{"formula": "CoFe", "sg": "P6̄m2", "xc": "WC", "near-Fermi-level density of states (DOS, window half-width ≈ 0.4 eV) [states/eV per atom]": 1.820}
{"formula": "ordered BaIn₂.₅Al₁.₅", "sg": "P4̄m2", "xc": "PBEsol", "near-Fermi-level density of states (DOS, window half-width ≈ 0.4 eV) [states/eV per atom]": 0.292}
{"formula": "Al₃As₂Ga₅N₆", "sg": "P3m1", "case": "S-on-As substitution (S(As)) (next to 4 Ga), site fraction 1/6", "xc": "PBEsol", "near-Fermi-level density of states (DOS, window half-width ≈ 0.4 eV) [states/eV per atom]": 0.099}
{"formula": "CuSc₅Zn₄", "sg": "P4/mmm", "case": "neutral missing Sc atom (v(Sc)) (site 3 of 3), 40 atoms per supercell", "xc": "PBEsol", "near-Fermi-level density of states (DOS, window half-width ≈ 0.4 eV) [states/eV per atom]": 0.832}
{"formula": "CuGe₄Ni₃Y₂", "sg": "P4̄m2", "case": "Pb-on-Ge substitution (Pb(Ge)) (site 2 of 3), site fraction 1/12", "xc": "HSE06", "near-Fermi-level density of states (DOS, window half-width ≈ 0.4 eV) [states/eV per atom]": 0.325}
{"formula": "W3VSe5Te3", "sg": "Pm", "xc": "r2SCAN+D3(BJ)", "near-Fermi-level density of states (DOS, window half-width ≈ 0.4 eV) [states/eV per atom]": 0.376}
{"formula": "Hf₅N₆Ti", "sg": "P6̄m2", "case": "Zr-on-Ti substitution (Zr(Ti)), site fraction 1/4", "xc": "r²SCAN", "near-Fermi-level density of states (DOS, window half-width ≈ 0.4 eV) [states/eV per atom]": 0.239}
{"formula": "Mo₂Ta", "sg": "P3̄m1", "case": "neutral missing Ta atom (v(Ta)), 36 atoms per supercell", "xc": "HSE06", "near-Fermi-level density of states (DOS, window half-width ≈ 0.4 eV) [states/eV per atom]": 0.496}
{"formula": "Fe₃Ge", "sg": "Pm3̄m", "case": "Sn-on-Fe substitution (Sn(Fe)), x_Sn = 8.33%", "xc": "mBEEF", "near-Fermi-level density of states (DOS, window half-width ≈ 0.4 eV) [states/eV per atom]": 0.611, "near-E_F spin polarization [%]": -30.78, "total spin magnetic moment of the cell [Bohr magnetons]": 24.71, "highest spin magnetic moment among all atomic sites [Bohr magnetons]": 2.677}
{"formula": "C₄Hf₂TaV", "sg": "R3̄m", "case": "Nb-on-Hf substitution (Nb(Hf)), site fraction 1/8", "xc": "r²SCAN", "near-Fermi-level density of states (DOS, window half-width ≈ 0.4 eV) [states/eV per atom]": 0.332}
{"formula": "CGaTi₂ MAX phase", "sg": "P6₃/mmc", "case": "vanadium-on-Ga substitution, site fraction 1/8", "xc": "PBEsol", "near-Fermi-level density of states (DOS, window half-width ≈ 0.4 eV) [states/eV per atom]": 0.517, "near-E_F spin polarization [%]": 7.11, "total spin magnetic moment of the cell [Bohr magnetons]": 1.946, "highest spin magnetic moment among all atomic sites [Bohr magnetons]": 1.409}
{"formula": "Co₂HfIr₂TiZn₂", "sg": "P4̄m2", "xc": "HISS", "near-Fermi-level density of states (DOS, window half-width ≈ 0.4 eV) [states/eV per atom]": 0.094}